Calculated properties

Calculations on anatase TiO2 with 1 Be for Ti and 1 interstitial Be in 8 formula units (lowest arrangement found, stress-free) with LDA (remark: the same calculation in r2SCAN+rVV10 missed its lab check; the rutile cell is partly reconstructed; these methods wrongly put other TiO2 phases below rutile) yield a ΔE_tot w.r.t. the rutile-type phase of 138.3 meV per formula unit. With r2SCAN+rVV10, we obtain for the reaction Si-O + H2O → Si-OH + H-O of one molecule with one Si-O bond in Si2N2O (amorphous) (representative scissile bond of 1.64 Å, attacked Si center bearing 1 O and 3 N, departing O 2-fold coordinated by Si with a bond angle of 128°) (remark: barely checked against measurements; a learned potential made the glass; probably about 0.2 eV too low, to judge by coupled cluster on molecules; the attacked bond doesn't fully break) an ETS (vs. free gas + empty glass) of 2.34 eV and a transition-state energy above the molecule's lowest state beside the bond of 2.55 eV. With r2SCAN+rVV10, we obtain for the reaction [C6H5N]H* + Mo(NtBu)2(NMe2)2 → [C6H5N]Mo(NtBu)2(NMe2)* + HNMe2 (Mo(NtBu)2(NMe2)2 = bis(tert-butylimido)bis(dimethylamido)molybdenum) at a full inhibitor layer of aniline (bound by aniline → C6H6N* + ½ H2; 2.6 per nm²) on pristine Mo(110) (surface cell area 1.54 nm²) (remark: not checked against measurements) a reaction energy from the separated reactants to the adsorbed products of 0.24 eV and an overall reaction energy, separated reactants to separated products of -0.55 eV. With r2SCAN+rVV10//rev-vdW-DF2, we obtain for the elementary step IrH(CO)3* + H* → Ir(CO)3* + H2* on Al/Ir-terminated IrAl(110) (remark: the same calculation in rev-vdW-DF2 missed its lab check; only an estimate, as no saddle converged) an energy barrier measured from the isolated adsorbed reactants of 1.37 eV. Calculations on an O vacancy holding one H (charge 0; as H on metal; the missing O was bonded to 2 Ga and 1 Zn; nearest metals In at 1.9 Å, Zn at 2.2 Å, Ga at 2.7 Å, In at 3.0 Å and Ga at 3.1 Å) in amorphous indium gallium zinc oxide with an atomic ratio of In:Ga:Zn = 1:1:2 with r²SCAN (remark: not checked against measurements; a learned potential made the glass; it may ionize in a larger cell; this form is never the stable one in HSE06) yield a standard deviation of the complete electron paramagnetic resonance line shape from hyperfine coupling to indium, gallium and hydrogen nuclei of 412.5 mT, a root-mean-square width of the entire electron spin resonance spectrum arising from indium, gallium and hydrogen hyperfine interactions (neglecting the nucleus that broadens it most) of 11.3 mT and an effective fraction of the ~160-atom cell over which the spin is delocalised (participation ratio) of 0.043. Calculations on the clean (111) surface of aluminum with adsorbed N,N-dimethyltrimethylsilylamine (molecular adsorption, coverage 0.91 nm⁻²) with r2SCAN+rVV10 (remark: this method missed its lab check) yield an adsorption energy (negative if bound) of -0.62 eV. With transition-state theory on ωB97M(2)//PBE0-D3(BJ), we obtain for the gas-phase reaction SiMe3(NiPr2) → SiHMe3 + iPrN=CMe2 (remark: not checked against measurements) a log10 k_uni (s⁻¹) in the high-pressure limit at 200 °C of -23.3, a log10 k_uni (s⁻¹) in the high-pressure limit at 300 °C of -17.0 and a log10 k_uni (s⁻¹) in the high-pressure limit at 400 °C of -12.5. With r2SCAN+rVV10, we obtain for single Mn atom on unsupported 1H-phase MoTe2 monolayer with one substitutional O at an upper-face Te site (TS for passing through the sheet) a z (mid-plane of the sheet = 0) of -1.95 Å, a Bader charge of Mn of 0.64 e, a μ_Mn (Hirshfeld) of 3.72 Bohr magnetons, a M_tot of 3 Bohr magnetons, a minimum Mn–Mo distance of 2.44 Å and a minimum Mn–Te distance of 2.45 Å. With ωB97M(2)//PBE0-D3(BJ), we obtain for the gas-phase reaction Si(NHMe)(NMe2)3 → SiH(NMe2)3 + HN=CH2 (remark: not checked against measurements) a ΔH_298K for the reaction of 175.2 kJ mol⁻¹. Calculations on the complex formed by H at an interstitial site and Al incorporated on the Zr sublattice in baddeleyite (zirconia) (in the q = 0 charge state) with r²SCAN yield an O Bader charge (one atom, 3.0 Å from the defect center) of -1.43 e, an O Bader charge (one atom, 3.1 Å from the defect center) of -1.30 e, a Zr Bader charge (one atom, 3.1 Å from the defect center) of 2.65 e, an average Bader charge of 2 O atoms 3.2 Å from the defect center of -1.33 e, a Zr Bader charge (one atom, 3.3 Å from the defect center) of 2.65 e and an O Bader charge (one atom, 3.5 Å from the defect center) of -1.37 e. Calculations on the surface dissociation step CH3C(C)CH2* + * → CH3C(C)CH* + H* on Al/Co-terminated CoAl(110) with optB88-vdW//rev-vdW-DF2 (remark: the same calculation in rev-vdW-DF2 missed its lab check) yield a reaction barrier measured from the adsorbed reactant of 0.83 eV. Calculations on N at an interstitial site in silicon (charge +1, atom: N with 3 Si at 1.70 to 1.78 Å, part of the defect) with r2SCAN ΔSCF (remark: such values missed their lab check; one k-point can split like atoms by about 0.3 eV) yield a ΔEB(N 1s) relative to N_Si (q = -1) of 0.59 eV, an initial-state contribution to the N 1s core-level shift relative to substitutional N on the Si site in charge state -1 of 0.28 eV and a final-state contribution to the N 1s core-level shift relative to N on the Si site in charge state -1 of 0.31 eV. Calculations on the reaction Mo((CH3)3CNH)N* → MoN* + (CH3)3CNH* on Mo/N-terminated β-Mo2N(001) with r2SCAN+rVV10//rev-vdW-DF2 (remark: the same calculation in rev-vdW-DF2 missed its lab check; no saddle, as the path falls straight to the products) yield a proposed-path barrier height above the adsorbed initial state of 0.95 eV. Calculations on gaseous WF5(NHtBu) (name: (tert-butylamido)pentafluorotungsten) with ωB97X-D3(BJ) yield a max. bond angle F-W-N of 176 degrees. Calculations on LiMg2Tl [#225] (r2SCAN-relaxed structure) with LAK (remark: the lattice has imaginary phonons at 295 K in one or more functionals) yield a resistivity–mean free path product, constant-λ approximation of 21.6 ×10⁻¹⁶ Ω m². Calculations on atomic hydrogen adsorbed on the (100) surface of copper [#225] (unreconstructed vicinal (9 -1 1) face with terraces 11.4 Å across, ledges along [011] decorated with one H per 7.6 Å, each binding to 1 Cu in the edge row and 2 Cu at the foot of the ledge) with r2SCAN+rVV10 on rescaled PBEsol geometries (remark: not checked against measurements) yield an E − E(most stable terrace site) of 0.10 eV.